Computed values

Task: estimate the PBE0-D3(BJ)//ωB97X-D3(BJ) result for the gas-phase insertion NbF5 + SiF2 → Nb(SiF3)F4 (remark: the same calculation in ωB97M-V missed its lab check on transition metals' reaction enthalpies).
Answer: reaction enthalpy ΔHr (298 K) -120.8 kJ mol⁻¹

Task: estimate the PW6B95-D3(BJ)//ωB97X-D3(BJ) result for the gas-phase reaction RuO4 + SiF(OSiH3)3 → RuO3(OSi(OSiH3)3)F (second reactant: a molecular model of a fluoride; surface modeled: silica) (remark: not checked against measurements; a species has a lower, rearranged form).
Answer: reaction enthalpy ΔHr (298 K) 141.5 kJ mol⁻¹

Task: estimate the ωB97M-V//ωB97X-D3(BJ) result for the gas-phase protolysis IrCp(CO)2 + N2H4 → Ir(NH2NH)(CO)2 + CpH (remark: this method missed its lab check on transition metals' reaction enthalpies).
Answer: reaction enthalpy ΔHr (298 K) 94.3 kJ mol⁻¹, Gibbs free energy of reaction at 100 °C and 1 bar 90.4 kJ mol⁻¹, Gibbs free energy of reaction at 200 °C and 1 bar 89.1 kJ mol⁻¹, Gibbs free energy of reaction at 300 °C and 1 bar 87.7 kJ mol⁻¹ and Gibbs free energy of reaction at 400 °C and 1 bar 86.2 kJ mol⁻¹

Q: What does ωB97M(2)//PBE0-D3(BJ) give for the gas-phase reaction RuCp2 + HF → RuCpF + CpH (remark: not checked against measurements)?
A: The ΔrH(298 K) is 280.4 kJ mol⁻¹.

Task: estimate the ωB97M(2)//PBE0-D3(BJ) result for the gas-phase reaction In(OEt)3 → InH(OEt)2 + MeCHO (remark: not checked against measurements).
Answer: ΔrH(298 K) 75.1 kJ mol⁻¹

Q: What does CCSD(T)//PBE0-D3(BJ) give for the gas-phase reaction RhF4 → RhF3 + F (remark: not checked against measurements; a large T1 diagnostic; the program warned about an electronic state)?
A: The heat of reaction, ΔH, at 298 K is 311.7 kJ mol⁻¹.

Q: What does r2SCAN+rVV10//PBE0-D3(BJ) give for the gas-phase reaction Al(CH2CHCH2)(N(CH3)2)2 → Al(CH2CHCH2)(N(CH3)2) + N(CH3)2 (remark: not checked against measurements)?
A: The heat of reaction, ΔH, at 298 K is 335.1 kJ mol⁻¹.

Task: estimate the optB88-vdW//PBE0-D3(BJ) result for the gas-phase reaction IrF6 → IrF5 + F (remark: not checked against measurements).
Answer: heat of reaction, ΔH, at 298 K 371.8 kJ mol⁻¹

Task: estimate the PW6B95-D3(BJ)//ωB97X-D3(BJ) result for the gas-phase reaction HF + Si(OCH3)(OSiH3)3 → Si(OH)(OSiH3)3 + CH3F (second reactant: a molecular model of a methoxy group; surface modeled: silica) (remark: not checked against measurements).
Answer: reaction enthalpy ΔHr (298 K) -3.3 kJ mol⁻¹

Task: estimate the ωB97M-V//PBE0-D3(BJ) result for the gas-phase reaction WOF → WF + O (remark: not checked against measurements).
Answer: heat of reaction, ΔH, at 298 K 730.7 kJ mol⁻¹

Q: What does ωB97M-V//ωB97X-D3(BJ) give for the homogeneous gas reaction in which Ga(C2H5)3 and AlH3 swap ligands to yield GaH(C2H5)2 and AlH2(C2H5) (remark: not checked against measurements)?
A: The reaction enthalpy ΔHr (298 K) is -9.5 kJ mol⁻¹, the Gibbs free energy of reaction at 100 °C and 1 bar is -23.1 kJ mol⁻¹, the Gibbs free energy of reaction at 200 °C and 1 bar is -27.3 kJ mol⁻¹, the Gibbs free energy of reaction at 300 °C and 1 bar is -31.6 kJ mol⁻¹ and the Gibbs free energy of reaction at 400 °C and 1 bar is -36.0 kJ mol⁻¹.

Q: What does PBE0-D3(BJ)//ωB97X-D3(BJ) give for the gas-phase oxidative addition Ru(C2H5)Cp(CO) + SiH4 → RuH(C2H5)(SiH3)Cp(CO) (remark: the same calculation in ωB97M-V missed its lab check on transition metals' reaction enthalpies; the bond is only partly broken in the product)?
A: The reaction enthalpy ΔHr (298 K) is -94.8 kJ mol⁻¹.

Q: What does optB88-vdW//PBE0-D3(BJ) give for the gas-phase reaction SiI2(CH3)2 → SiI2CH3 + CH3 (remark: not checked against measurements)?
A: The heat of reaction, ΔH, at 298 K is 341.7 kJ mol⁻¹.

Q: What does rev-vdW-DF2//PBE0-D3(BJ) give for the gas-phase reaction CH3CH2CH2CH3 → CH3CH2CH2 + CH3 (remark: not checked against measurements)?
A: The heat of reaction, ΔH, at 298 K is 366.7 kJ mol⁻¹.

Task: estimate the CCSD(T)//PBE0-D3(BJ) result for the gas-phase reaction TaCl4(OMe) → TaHCl4 + HCHO (remark: not checked against measurements).
Answer: ΔrH(298 K) 243.3 kJ mol⁻¹

Task: estimate the PW6B95-D3(BJ)//ωB97X-D3(BJ) result for the homogeneous gas reaction in which NbCl5 and Al(CH3)3 swap ligands to yield Nb(CH3)Cl4 and Al(CH3)2Cl (remark: not checked against measurements).
Answer: reaction enthalpy ΔHr (298 K) -51.4 kJ mol⁻¹